We ran DFT-PBE on HgZnSeTe [R3m] (remark: without LO-TO splitting) and found that its highest phonon wavenumber at q = 0 (without LO–TO splitting) is 162 1/cm. When AgCoAsCl [#160] is calculated with MACE-MPA-0 (machine-learned potential) (remark: without LO-TO splitting), the highest phonon wavenumber at q = 0 (without LO–TO splitting) is 223 1/cm. We ran DFT-PBE on Ta$_3$AlC$_4$ [#65] (remark: without LO-TO splitting) and found that its highest phonon wavenumber at q = 0 (without LO–TO splitting) is 749 1/cm. We ran MACE-MPA-0 (machine-learned potential) on ZnCuOS [Pmmm] (remark: without LO-TO splitting) and found that its highest phonon wavenumber at q = 0 (without LO–TO splitting) is 731 1/cm.